Simulation summary

DFT-r2SCAN gives Hf4AuSiC2 in #187 a permittivity at 633 nm (ε1) of 2.3 and a permittivity at 633 nm (ε2) of 13.